{"formula": "Ga₂Pt₄Ca₃", "sg": "C2/m", "xc": "r²SCAN", "imaginary part of the interband dielectric function at 3 eV": 7.5, "imaginary part of the interband dielectric function at 5 eV": 5.2}
{"formula": "Al₁₀Ni₂La", "sg": "Cmcm", "xc": "r²SCAN", "imaginary part of the interband dielectric function at 3 eV": 18, "imaginary part of the interband dielectric function at 5 eV": 6.9}
{"formula": "Ni₄VZr₄P₄", "sg": "I4/m", "xc": "r²SCAN", "imaginary part of the interband dielectric function at 3 eV": 16, "imaginary part of the interband dielectric function at 5 eV": 11}
{"formula": "AgY₃", "sg": "P4/mmm", "xc": "r²SCAN", "imaginary part of the interband dielectric function at 0.5 eV": 42, "imaginary part of the interband dielectric function at 0.75 eV": 28, "imaginary part of the interband dielectric function at 1 eV": 27, "imaginary part of the interband dielectric function at 1.25 eV": 22, "imaginary part of the interband dielectric function at 1.5 eV": 18, "imaginary part of the interband dielectric function at 2 eV": 13}
{"formula": "Au₄LaSr₃", "sg": "Im3̄m", "xc": "r²SCAN", "imaginary part of the interband dielectric function at 0.5 eV": 30, "imaginary part of the interband dielectric function at 0.75 eV": 11, "imaginary part of the interband dielectric function at 1 eV": 6.9, "imaginary part of the interband dielectric function at 1.25 eV": 6.6, "imaginary part of the interband dielectric function at 1.5 eV": 9.2, "imaginary part of the interband dielectric function at 2 eV": 3.7}
{"formula": "Al₂Pd₃NiLa₂", "sg": "P3m1", "xc": "r²SCAN", "imaginary part of the interband dielectric function at 3 eV": 10, "imaginary part of the interband dielectric function at 5 eV": 6.1}
{"formula": "Sc₆SiAs₂S₃", "sg": "C2/m", "xc": "r²SCAN", "imaginary part of the interband dielectric function at 0.5 eV": 3.0, "imaginary part of the interband dielectric function at 0.75 eV": 3.2, "imaginary part of the interband dielectric function at 1 eV": 4.5, "imaginary part of the interband dielectric function at 1.25 eV": 5.8, "imaginary part of the interband dielectric function at 1.5 eV": 7.0, "imaginary part of the interband dielectric function at 2 eV": 10}
{"formula": "RhZr₃S", "sg": "Cmcm", "xc": "r²SCAN", "imaginary part of the interband dielectric function at 3 eV": 11, "imaginary part of the interband dielectric function at 5 eV": 8.6}
{"formula": "CuNbGeSi", "sg": "P4/nmm", "xc": "r²SCAN", "imaginary part of the interband dielectric function at 0.5 eV": 21, "imaginary part of the interband dielectric function at 0.75 eV": 18, "imaginary part of the interband dielectric function at 1 eV": 21, "imaginary part of the interband dielectric function at 1.25 eV": 27, "imaginary part of the interband dielectric function at 1.5 eV": 20, "imaginary part of the interband dielectric function at 2 eV": 31}
{"formula": "Al₃Nb₁₂Ta", "sg": "Pmmm", "xc": "r²SCAN", "imaginary part of the interband dielectric function at 0.5 eV": 131, "imaginary part of the interband dielectric function at 0.75 eV": 78, "imaginary part of the interband dielectric function at 1 eV": 57, "imaginary part of the interband dielectric function at 1.25 eV": 48, "imaginary part of the interband dielectric function at 1.5 eV": 37, "imaginary part of the interband dielectric function at 2 eV": 27}
{"formula": "AgHf₄Si₄", "sg": "C2/m", "xc": "r²SCAN", "imaginary part of the interband dielectric function at 0.5 eV": 23, "imaginary part of the interband dielectric function at 0.75 eV": 29, "imaginary part of the interband dielectric function at 1 eV": 34, "imaginary part of the interband dielectric function at 1.25 eV": 32, "imaginary part of the interband dielectric function at 1.5 eV": 26, "imaginary part of the interband dielectric function at 2 eV": 18}
{"formula": "Ru₄NiP₃", "sg": "P6₃mc", "xc": "r²SCAN", "imaginary part of the interband dielectric function at 0.5 eV": 68, "imaginary part of the interband dielectric function at 0.75 eV": 35, "imaginary part of the interband dielectric function at 1 eV": 29, "imaginary part of the interband dielectric function at 1.25 eV": 24, "imaginary part of the interband dielectric function at 1.5 eV": 20, "imaginary part of the interband dielectric function at 2 eV": 17}
{"formula": "AlCoHf", "sg": "P6̄2m", "xc": "r²SCAN", "imaginary part of the interband dielectric function at 0.5 eV": 33, "imaginary part of the interband dielectric function at 0.75 eV": 21, "imaginary part of the interband dielectric function at 1 eV": 23, "imaginary part of the interband dielectric function at 1.25 eV": 21, "imaginary part of the interband dielectric function at 1.5 eV": 29, "imaginary part of the interband dielectric function at 2 eV": 29}
{"formula": "CaSrSi₃", "sg": "Cmcm", "xc": "r²SCAN", "imaginary part of the interband dielectric function at 0.5 eV": 40, "imaginary part of the interband dielectric function at 0.75 eV": 32, "imaginary part of the interband dielectric function at 1 eV": 26, "imaginary part of the interband dielectric function at 1.25 eV": 20, "imaginary part of the interband dielectric function at 1.5 eV": 12, "imaginary part of the interband dielectric function at 2 eV": 4.5}
{"formula": "Ga₆Mg₂Sc", "sg": "P6/mmm", "xc": "r²SCAN", "imaginary part of the interband dielectric function at 3 eV": 15, "imaginary part of the interband dielectric function at 5 eV": 4.9}
{"formula": "Al₂Pt₇CaSr₂", "sg": "R3̄m", "xc": "r²SCAN", "imaginary part of the interband dielectric function at 0.5 eV": 73, "imaginary part of the interband dielectric function at 0.75 eV": 56, "imaginary part of the interband dielectric function at 1 eV": 42, "imaginary part of the interband dielectric function at 1.25 eV": 42, "imaginary part of the interband dielectric function at 1.5 eV": 27, "imaginary part of the interband dielectric function at 2 eV": 17}
{"formula": "Al₁₅Mg₂Sr₂", "sg": "R3̄m", "xc": "r²SCAN", "imaginary part of the interband dielectric function at 0.5 eV": 203, "imaginary part of the interband dielectric function at 0.75 eV": 99, "imaginary part of the interband dielectric function at 1 eV": 69, "imaginary part of the interband dielectric function at 1.25 eV": 51, "imaginary part of the interband dielectric function at 1.5 eV": 43, "imaginary part of the interband dielectric function at 2 eV": 29}
{"formula": "YbHgF4", "sg": "P4/mmm", "xc": "r²SCAN", "imaginary part of the interband dielectric function at 3 eV": 0.01, "imaginary part of the interband dielectric function at 5 eV": 1.5}
{"formula": "Ba5Cu2In", "sg": "I4/mcm", "xc": "r²SCAN", "imaginary part of the interband dielectric function at 0.5 eV": 55, "imaginary part of the interband dielectric function at 0.75 eV": 37, "imaginary part of the interband dielectric function at 1 eV": 29, "imaginary part of the interband dielectric function at 1.25 eV": 24, "imaginary part of the interband dielectric function at 1.5 eV": 18, "imaginary part of the interband dielectric function at 2 eV": 10}
{"formula": "Sr2Pt4Sb3As", "sg": "P-4m2", "xc": "r²SCAN", "imaginary part of the interband dielectric function at 0.5 eV": 64, "imaginary part of the interband dielectric function at 0.75 eV": 37, "imaginary part of the interband dielectric function at 1 eV": 27, "imaginary part of the interband dielectric function at 1.25 eV": 26, "imaginary part of the interband dielectric function at 1.5 eV": 21, "imaginary part of the interband dielectric function at 2 eV": 12}
{"formula": "TiBiGeO₆", "sg": "P3̄1c", "xc": "r²SCAN", "imaginary part of the interband dielectric function at 3 eV": 3.4, "imaginary part of the interband dielectric function at 5 eV": 5.0}
{"formula": "Ti5C4O", "sg": "C2/m", "xc": "r²SCAN", "imaginary part of the interband dielectric function at 0.5 eV": 23, "imaginary part of the interband dielectric function at 0.75 eV": 10, "imaginary part of the interband dielectric function at 1 eV": 12, "imaginary part of the interband dielectric function at 1.25 eV": 11, "imaginary part of the interband dielectric function at 1.5 eV": 9.6, "imaginary part of the interband dielectric function at 2 eV": 9.6}
{"formula": "GaAg₁₅Mg₄", "sg": "P4/mmm", "xc": "r²SCAN", "imaginary part of the interband dielectric function at 3 eV": 6.1, "imaginary part of the interband dielectric function at 5 eV": 3.4}
{"formula": "gamma′-Co₃Ta", "xc": "r²SCAN", "imaginary part of the interband dielectric function at 0.5 eV": 21, "imaginary part of the interband dielectric function at 0.75 eV": 15, "imaginary part of the interband dielectric function at 1 eV": 17, "imaginary part of the interband dielectric function at 1.25 eV": 23, "imaginary part of the interband dielectric function at 1.5 eV": 29, "imaginary part of the interband dielectric function at 2 eV": 45}